First-principles data

compound & space group & system & theory & total magnetic moment per atom [μB per atom] & measured \\
\hline
orthorhombic CoNbO$_8$Sr$_4$ & Cmmm & - & PBE+U & 0.00 & - \\
cubic Cu$_3$F$_{12}$MnNa$_4$ & Im$\bar{3}$m & - & r²SCAN & 0.28 & - \\
NiAs-type manganese selenide & - & -0.5% uniaxial strain along [1-100] & GGA-PBE & 0.00 & - \\
hexagonal GePt$_4$V & P$\bar{6}$m2 & +2.4% biaxial strain in the (0001) plane, other dimensions held & DFT-LDA & 0.21 & - \\
monoclinic O$_4$TiV & Pc & +0.75% biaxial strain in the (001) plane & DFT-LDA & 0.16 & - \\
triclinic silver manganese phosphate & P$\bar{1}$ & - & PBE+U & 0.00 & - \\
orthorhombic CoW$_5$ & Cmmm & - & WC & 0.27 & - \\
rutile iron(II) fluoride & - & - & mBJ & 0.00 & FeF2 (amorphous): saturation moment per atom = 1.3 μB (film, approximate; saturated at high field, below 21 K, magnetization) \\